Calculated properties

single Si vacancy in the near-interface region of Si2N2O on (001)-oriented Si, 0.9 Å into the Si from interface 2, at a site bonded to 1 N + 1 O + 2 Si / HSE (remark: one site in one model; one charge is only metastable; includes a wider rearrangement of the stack; the carrier is trapped on other atoms nearby; this method missed its lab check) / E_t − E_v (-1/-2), Si: 1.35 eV / (-1/-2) charge transition level below the CBM of Si: -0.23 eV / (-1/-2) charge transition level above the VBM of amorphous Si2N2O: 3.14 eV / energy from the -1/-2 transition level up to the amorphous Si2N2O CBM: 1.87 eV
interstitial O near the interface of HfO2/SiO2 on Si(001), 0.6 Å into the Si from interface 1, the upper (001) face of Si against SiO2, bonded to 2 Si at charge 0, bonded to 2 Si at charge -2 / r²SCAN (remark: one site in one model; one charge is only metastable; its rebonding leaves an atom further out short of a bond; not converged with the cell's size; its depth differs with its charge; the same calculation in HSE06 missed its lab check) / E_t − E_v (-1/-2), Si: 1.05 eV
K interstitial close to the Si(001)/Si4O5N2 interface, 0.3 Å into the Si from interface 2, bonded to 1 H + 2 N + 6 O at charge +1, bonded to 1 H + 2 N + 2 O + 2 Si at charge -1 / HSE (remark: one site in one model; a metastable level; includes a wider rearrangement of the stack; this method missed its lab check) / E_t − E_v (0/-1), Si: 1.09 eV / (0/-1) charge transition level below the CBM of Si: 0.04 eV / (0/-1) charge transition level above the VBM of amorphous Si4O5N2: 3.30 eV / energy from the 0/-1 transition level up to the amorphous Si4O5N2 CBM: 2.70 eV
near-interface O vacancy in interface model 3 of SiO2 on Si(001), distance to interface 1 = 5.6 Å, in a-SiO2, Si coordination number 2 / TASK (remark: one site in one model; one charge is only metastable; includes a wider rearrangement of the stack; not converged with the cell's size; the same calculation in HSE06 missed its lab check) / E_t − E_v (+2/+1), Si: 1.13 eV / E_t − E_v (+2/0), Si: -0.80 eV
O vacancy near the interface of ZrO2/SiO2 on the (001) surface of Si, 2.7 Å inside a-SiO2, from interface 3, the second interface of SiO2 with ZrO2, site with 1 Si + 1 Zr neighbours / HSE (remark: one site in one model; includes a wider rearrangement of the stack; this method missed its lab check) / E_t − E_v (+2/+1), Si: 0.37 eV / (+2/+1) charge transition level below the CBM of Si: 0.76 eV / (+2/+1) charge transition level above the VBM of amorphous ZrO2: 3.67 eV / energy from the +2/+1 transition level up to the amorphous ZrO2 CBM: 1.40 eV / (+2/+1) charge transition level above the VBM of amorphous SiO2: 4.18 eV / energy from the +2/+1 transition level up to the amorphous SiO2 CBM: 3.29 eV
O vacancy near the interface of Al2O3/SiO2 on the (001) surface of Si, lower Si(001)/a-SiO2 interface (interface 4), 2.6 Å into the a-SiO2, site bonded to 2 Si / HSE (remark: one site in one model; a metastable level; the defect moves or rebonds away from this site; this method missed its lab check) / E_t − E_v (+2/+1), Si: 0.42 eV / (+2/+1) charge transition level below the CBM of Si: 0.70 eV / (+2/+1) charge transition level above the VBM of amorphous Al2O3: 3.59 eV / energy from the +2/+1 transition level up to the amorphous Al2O3 CBM: 1.84 eV / (+2/+1) charge transition level above the VBM of amorphous SiO2: 4.08 eV / energy from the +2/+1 transition level up to the amorphous SiO2 CBM: 3.40 eV
O vacancy with added F near the HfO2/Si(001) interface, 1.1 Å into amorphous HfO2 from interface 1, the upper Si(001) face against HfO2 / HSE (remark: one site in one model; a metastable level; includes a wider rearrangement of the stack; this method missed its lab check) / E_t − E_v (0/-1), Si: 0.27 eV
interstitial O near the interface of Hf0.5Zr0.5O2/SiO2 on Si(001), 1.9 Å into the amorphous Hf0.5Zr0.5O2 from interface 3, the second interface of SiO2 with Hf0.5Zr0.5O2, bonded to 1 Hf + 1 O + 1 Zr at charge 0, bonded to 1 Hf + 1 Zr at charge -2 / HSE (remark: one site in one model; one charge is only metastable; includes a wider rearrangement of the stack; the defect moves or rebonds away from this site; not converged with the cell's size; its depth differs with its charge; this method missed its lab check) / E_t − E_v (0/-2), Si: -1.62 eV / (0/-2) charge transition level below the CBM of Si: 2.75 eV / (0/-2) charge transition level above the VBM of amorphous Hf0.5Zr0.5O2: 1.64 eV / energy from the 0/-2 transition level up to the amorphous Hf0.5Zr0.5O2 CBM: 3.67 eV / (0/-2) charge transition level above the VBM of amorphous SiO2: 2.24 eV / energy from the 0/-2 transition level up to the amorphous SiO2 CBM: 5.23 eV
N_Si–H complex near the Si(001)/Si3N4 interface, distance from interface 1 into the Si: 4.3 Å / TASK (remark: one site in one model; a metastable level in HSE06; the same calculation in HSE06 missed its lab check) / E_t − E_v (+2/+1), Si: 0.19 eV
oxygen vacancy near the Al2O3/Si(001) interface, depth 1.0 Å in the amorphous Al2O3 from interface 2, the bottom (001) face of Si against Al2O3, site with 2 Al + 1 Si neighbours / TASK (remark: one site in one model; one charge is only metastable; a lower structure may be missing; the same calculation in HSE06 missed its lab check) / E_t − E_v (+2/+1), Si: -0.29 eV